Calculated properties

r2SCAN+rVV10 gives HfN(100) (Fm-3m)/TiN(100) (Fm-3m) a work of separation W_sep of 1.36 J/m^2, a shortest interfacial contact distance of 2.33 angstrom and a Φ(HfN) − Φ(TiN) of -0.644 eV. r2SCAN+rVV10 predicts that Yb3Si5(10-10) (P-62m)/La2O2S(0001) (P-3m1) has a shortest interfacial contact distance of 1.82 angstrom and an interface dipole potential step ΔV of 1.43 eV. r2SCAN+rVV10 predicts that Li(110) (Im-3m)/Ti2GaC(0001) (P63/mmc) has a work of separation W_sep of 2.06 J/m^2, a shortest interfacial contact distance of 2.77 angstrom and a Φ(Li) − Φ(Ti2GaC) of -1.60 eV. r2SCAN+rVV10 predicts that Au(111) (Fm-3m)/HfO2(100) (Pca21), lattice match 4 has a shortest interfacial contact distance of 2.36 angstrom and an interface dipole potential step ΔV of 0.311 eV. r2SCAN+rVV10 with HSE06 band edges predicts that Fd-3m ZnAl2S4(111) on R-3m RbErO2(0001) (remark: 4f levels left out) has a hole barrier from ZnAl2S4 into RbErO2 of 1.25 eV and an electron barrier from RbErO2 into ZnAl2S4 of -0.428 eV. r2SCAN meta-GGA predicts that TiMoAl6 (space group P4/mmm) has a heat of formation of -0.4 eV/atom. r2SCAN+rVV10 predicts that Ge3N4(10-10) (P31c)/InP(110) (F-43m) has a work of separation W_sep of 1.65 J/m^2, a shortest interfacial contact distance of 1.72 angstrom and an interface dipole potential step ΔV of -0.538 eV. an estimate of the branch point (r2SCAN+rVV10) predicts that Ba2GeTe2Se2 (space group P21/m) has a charge neutrality level (CNL) measured from the top of the valence band of 0.75 eV. r2SCAN meta-GGA predicts that Y5Si3 deposited on Si(111) has an interface energy of 0.470 J/m^2. r2SCAN+rVV10 predicts that Tm2O2S(0001) (P-3m1)/WSe2(0001) (P63/mmc) has a work of separation W_sep of 0.369 J/m^2, a shortest interfacial contact distance of 3.07 angstrom and an interface dipole potential step ΔV of 0.103 eV. r2SCAN+rVV10 predicts that ZnO(11−20) (wurtzite type) with a Ru(0001) overlayer has an interfacial distance of 2.09 angstrom. r2SCAN+rVV10 predicts that the 1L-MoSSe (Se side down)/TiSe2 interface has an unrelaxed work of adhesion of 0.285 J/m^2, an interlayer distance of 3.46 angstrom, a contact work function of 5.52 eV and a vacuum level (VL) shift due to the added sheet of 0.545 eV. r2SCAN meta-GGA gives monoclinic TiZrC (space group C2/m) a heat of formation of -0.7 eV/atom. r2SCAN+rVV10 with HSE06 band edges gives Cmc21 Al4CO4(110) on Fd-3m Si(111) a hole barrier from Al4CO4 into Si of -1.75 eV and an electron barrier from Si into Al4CO4 of 2.34 eV. r2SCAN+rVV10 predicts that Nb(110) (Im-3m)/OsP2(101) (Pnnm), lattice match 2 has a shortest interfacial contact distance of 2.47 angstrom and an interface dipole potential step ΔV of -0.168 eV. r2SCAN+rVV10 gives Sm2O2Te(101) (I4/mmm)/TbPO4(100) (I41/amd) a work of separation W_sep of 0.762 J/m^2, a shortest interfacial contact distance of 2.21 angstrom and an interface dipole potential step ΔV of -1.33 eV. r2SCAN+rVV10 with HSE06 band edges gives monolayer SnS2 on Ti(10-11) (remark: the sheet didn't stay whole; this method failed a lab check: a barrier's change between two contacts, against spectra) an n-type Schottky barrier of 0.516 eV and a p-type Schottky barrier of 1.95 eV. r2SCAN+rVV10 gives the 1L-HfS2/Ti2CCl2 interface an unrelaxed work of adhesion of 0.240 J/m^2, an interlayer distance of 3.31 angstrom, a contact work function of 4.64 eV and a vacuum level (VL) shift due to the added sheet of 0.502 eV. r2SCAN+rVV10 predicts that YSi2(001) (I41/amd)/CdTe(110) (F-43m) (remark: this method failed a lab check: work of separation) has a work of separation W_sep of 0.463 J/m^2. r2SCAN+rVV10 with HSE06 band edges gives the MgSiAs2(100) (I-42d)/CuInSe2(103) (I-42d) heterojunction a hole barrier from MgSiAs2 into CuInSe2 of 0.216 eV and an electron barrier from CuInSe2 into MgSiAs2 of 1.23 eV. r2SCAN meta-GGA gives Cr3FeAs4 (space group P2/m) a mass per unit volume of 6.38 g cm⁻³, a signed distance to the hull of all other phases (positive above) of 33 meV/atom, an E_coh per atom of 3.62 eV/atom and a DOS at the Fermi level of 0.28 per eV per atom. r2SCAN+rVV10 with HSE06 band edges gives Fm-3m Mg2Ge(110) on F-43m ZnS(110) a hole barrier from Mg2Ge into ZnS of 2.28 eV and an electron barrier from ZnS into Mg2Ge of -0.703 eV. r2SCAN+rVV10 with HSE06 band edges gives monolayer MoTe2 stacked on monolayer HfNBr an electron barrier from HfNBr into MoTe2 of 0.361 eV. r2SCAN+rVV10 with HSE06 band edges gives the ZnGa2Se4(001) (I-4)/LaSF(001) (P4/nmm) heterojunction a hole barrier from ZnGa2Se4 into LaSF of 1.16 eV and an electron barrier from LaSF into ZnGa2Se4 of 1.24 eV.